| Compound | Space group | System | Theory | Remark | Result | experiment |
|---|---|---|---|---|---|---|
| rock salt HfN | - | - | DFT-PBE | without LO-TO splitting | ω_max(Γ) 486 cm-1 | - |
| cubic perovskite CaTiO3 | - | relaxed from Cmmm | rigid-ion Morse (force field) | - | relative total energy (Cmcm phase taken as zero) 24.48 meV per atom | - |
| ordered Ta0.5Nb0.5ZrO4 | P-4m2 | 5 GPa | DFT-PBEsol | - | volume change -2.332 % | - |
| TiVGe2Si2 | C2 | - | DFT-r2SCAN | - | min. Si–1NN distance 2.510 angstrom; longest Si–neighbour distance in the first coordination sphere 3.255 angstrom | - |
| NdMnO3 | Pm-3m | - | PET-OMat-S (machine-learned potential) | not the ground state | highest Gamma-point phonon wavenumber of the calculated cell 667.8 cm-1 | - |
| antifluorite Rb2S | - | - | PBE0 | - | calculated minimum direct band gap 4.246 eV | - |
| Y3Sc2AlN6 | Cm | - | DFT-PBE | doubtful: the gap is so narrow that the bands may be inverted | harmonic average of the effective mass of holes over crystal directions 0.443 mₑ | - |
| orthorhombic SnSe | Pnma | shear strain of +2.25% between the [001] and [100] directions | DFT-HSE06 | - | calculated minimum direct band gap 1.145 eV | unstrained SnSe (Pnma): smallest direct gap 1.3 eV (bulk) |